r²SCAN+SOC predicts that conduction-band electrons in Sr2P2Se6 (P21/c) has a Seebeck coefficient α for a doping density of 1e+18/cm³ at 900 K of -746 uV/K, a Seebeck coefficient α for a doping density of 1e+19/cm³ at 900 K of -548 uV/K, a Seebeck coefficient α for a doping density of 1e+20/cm³ at 900 K of -350 uV/K and a Seebeck coefficient α for a doping density of 1e+21/cm³ at 900 K of -155 uV/K. HSE06+SOC gives hole carriers in Ba2YNbO6 (BYNO) (I4/m) a Seebeck coefficient α for a doping density of 1e+18/cm³ at 900 K of 861 uV/K, a Seebeck coefficient α for a doping density of 1e+19/cm³ at 900 K of 662 uV/K, a Seebeck coefficient α for a doping density of 1e+20/cm³ at 900 K of 464 uV/K and a Seebeck coefficient α for a doping density of 1e+21/cm³ at 900 K of 266 uV/K.